Computed values

1. Li7SbS2(100) slab (Imm2): r2SCAN+rVV10 surface energy σ 0.68 J/m^2
2. Ni12Ga7GeAs4(001) slab (Pm), no spin: r2SCAN meta-GGA surface energy σ 1.45 J/m^2
3. Mn3Fe2SiC(111) slab (Fd-3m): r2SCAN meta-GGA surface energy σ 1.90 J/m^2
4. FeNi2Zn(210) slab (Fm-3m): r2SCAN meta-GGA surface energy σ 2.12 J/m^2
5. AlO(NO3) (P61), (21-30) surface: r2SCAN meta-GGA surface energy σ 0.47 J/m^2
6. PdTiO4(010) slab (Cmmm): r2SCAN meta-GGA surface energy σ 1.11 J/m^2
7. Fe2RhPd(100) slab (I4/mmm): r2SCAN meta-GGA surface energy σ 1.81 J/m^2
8. AgNiO3(120) slab (Cmmm): r2SCAN meta-GGA (remark: perhaps lowered by a distortion) surface energy σ 1.16 J/m^2